DFT results

With PBEsol, we obtain for a single Co adatom on the Mo(110) surface alloy with 25 at.% Zr in the outermost layer (remark: not checked against measurements; functionals disagree on its spin; the added element's arrangement is assumed) a surface migration energy by the hopping mechanism, easiest direction of 1.202 eV.

With PBEsol on rescaled r2SCAN geometries, we obtain for Ar bound to the Si vacancy in orthorhombic Ni₂Si (Pnma) (10 Ni and 2 Si around Ar, counting the energy to form the vacancy, Ar dissolved from its own gas, removed Si placed in a pure Si reservoir) (remark: not checked against measurements) an E_sol (no ZPE) of 8.13 eV and a ΔE_sol (with r2SCAN ZPE correction) of 8.17 eV.

With harmonic transition-state theory on r2SCAN+rVV10//rev-vdW-DF2, we obtain for the reaction Al(EtCp)Cl* → AlCl* + (EtCp)* on Al-terminated Ni2Al3(10-11) (remark: the same calculation in rev-vdW-DF2 missed its lab check on barriers; DFT didn't follow the whole path) a log10(k_1/s⁻¹), forward step, T = 200 °C of 6.8, a log10(k_1/s⁻¹), forward step, T = 300 °C of 8.0, a log10(k_1/s⁻¹), forward step, T = 400 °C of 8.9 and a log10 k_b (s⁻¹ per site, unit coverages) at 300 °C of 2.2.

Calculations on a top Si atom (originally bonded to 4 O) carrying 3 Me2amd (the surface has 3 H on its O atoms; Me2amd = N,N'-dimethylacetamidinate) on amorphous SiO2 with 1.4 free OH per nm² (1.45 nm² cell) with r2SCAN+rVV10 (remark: a state may be metastable; another Si also takes a fifth neighbour, which the equation doesn't show; one patch of a glass that a learned potential made; the site is in a strained three-membered ring; the surface is metastable, as it has a lower form) yield an outward relaxation of the Si atom of 2.39 Å and a remaining surface coordination of the Si atom, ligands excluded of 1.